We ran r2SCAN+rVV10//rev-vdW-DF2 on atomic H adsorbed on Sc/Si-terminated ScSi(010) (axes c < a < b) (remark: the same calculation in rev-vdW-DF2 missed its lab check) and found that its formation energy (against H2(g)) is -0.43 eV.
We ran HSE06-D3(BJ)//r2SCAN+rVV10 on the reaction O-H* + Zr(NMe2)4 → O-Zr(NMe2)3* + HNMe2 (first ligand exchange) on m-ZrO2(001) surface hydroxylated with 7.5 bridge-bonded OH per nm² (1.07 nm² cell) (remark: not checked against measurements; includes a rearrangement after desorption; other bonds change too) and found that its desorption energy of the gaseous product is 0.02 eV.